DFT results

According to r²SCAN+rVV10, BaAu2AsSe4 [I222] has an optical reflectivity R at 450 nm of 27 %, an optical reflectivity R at 550 nm of 31 %, an optical reflectivity R at 633 nm of 34 % and an optical reflectivity R at 650 nm of 35 %.